First-principles data

Within PET-MAD-S 1.6 (machine-learned potential), kesterite Cu2ZnSnSe4 [I-4] (-1% biaxial strain in the (001) plane) is found to have an energy relative to the unstrained cell of 0.946 meV/atom and a mean in-plane stress, positive in tension of -0.657 GPa.